According to ωB97X-D3(BJ), the reactant complex of the gas-phase protolysis NbH3Cp2 + HCl → NbH3CpCl + CpH (spin singlet) has a Nb-C bond length (bond that breaks during the reaction) of 2.37 Å, a Mayer bond order of the reaction's scissile Nb–C bond of 2.08, a H-Cl bond length (bond that breaks during the reaction) of 1.32 Å, a Mayer bond order of the reaction's scissile H–Cl bond of 0.86, a Nb–Cl distance (bond formed in the reaction) of 4.01 Å and a Nb-Cl MBO (bond formed on reaction) of 0.06.

According to ωB97X-D3(BJ), the Nb(CH3)3Cl2 + N2H4 → Nb(NH2NH)(CH3)2Cl2 + CH4 protolysis transition state in the gas phase (on the singlet surface) has a distance between the Nb and C atoms of the bond being broken of 2.40 Å, a Mayer bond order (MBO) of the Nb–C bond being broken of 0.69, a distance between the H and N atoms of the bond being broken of 1.24 Å, a Mayer bond order (MBO) of the H–N bond being broken of 0.41, a d(Nb–N) of the forming bond of 2.18 Å and a Mayer bond order (MBO) of the Nb–N bond being formed of 1.00.